Computed values

According to r2SCAN meta-GGA, diiridium trioxide (Ir$_{2}$O$_{3}$) in Pmn2$_{1}$ has a calculated electronic band gap of 0.0 eV.